Simulation summary

## amorphous SiO2 with 4.1 OH per nm², reaction O-H* + SiH2(NHtBu)2 → O-SiH(NHtBu)2* + H2 (first ligand exchange), 1.45 nm² cell
r2SCAN+rVV10 results
remark: one patch of a glass that a learned potential made; charges from the smooth valence density
q_Bader(reacting O) at the TS: -1.54 e
q_Bader(reacting Si) at the TS: 2.96 e